Computed values

Measurements on undoped C (diamond, Fd-3m) find a band gap of 5.5 eV (bulk). Within HSE06@PBE, Ge substituting for C in C in Fd-3m (1 in 54) is found to have a calculated widest band gap in the vicinity of the Fermi level of 4.785 eV and a calculated E_LUMO − E_HOMO of 4.785 eV.
Zn7InS8 in P3m1 (middle pair) was studied in HSE (remark: doubtful: the moment doesn't fit the electron count, so bands are partly filled on this k-mesh), where its calculated widest band gap in the vicinity of the Fermi level equals 2.104 eV, its calculated E_LUMO − E_HOMO equals 0.000 eV, its net spin magnetic moment per cell equals 1 μ_B and its maximum spin magnetic moment on a single atom equals 0.237 μ_B.